First-principles data

SnSSe, free-standing 2D crystal / PBE (remark: doubtful) / ionization energy: 6.00 eV
Ru5Eu2Si9 (space group I4/mmm) / PBE+U / largest spin moment on one atom: 6.650 μB